Simulation summary

crystal & space group & theory & formation energy [eV per atom] \\
\hline
tetragonal RbCuCdS$_2$ & I$\bar{4}$m2 & DFT (r2SCAN) & -0.80 \\